Calculated properties

With DFT (PBEsol), we obtain for SrSiAs₂ (I4̄2d, #122) a conduction-band effective mass of 0.37 m₀.
Calculations on ZnCu₃MnHf (R3m, #160) with LAK (remark: not the ground state; doubtful: it includes the strain energy of another functional's geometry) yield an E_f of 0.00 eV atom⁻¹.
Calculations on BaO3 (Aea2) with optB88-vdW yield a V/N of 17.1 Å^3/atom.
Calculations on AlCuMo (Fmmm, #69) with optPBE-vdW yield a computed bandgap of 0.00 eV.
With r2SCAN meta-GGA, we obtain for SnAgLi₂ (F4̄3m, #216) a resistivity ρ at 300 K of 9.1 μΩ·cm.
Calculations on Ga₂Sc₆O (Fm3̄m, #225) with DFT (PBEsol) yield a longitudinal sound speed in the polycrystalline material of 5.910 km/s, a S-wave velocity of the polycrystalline material of 3.341 km/s and an elastic Debye temperature θ_D of 421.6 K.
With mTASK, we obtain for fluorite CaF₂ a computed bandgap of 11.32 eV. In the lab, it shows a band gap of 12.0 eV (298 K).
Calculations on Ni₉CoMn₂ (P3̄m1, #164) with r2SCAN meta-GGA yield a net magnetization of 1.31 Bohr magnetons per atom.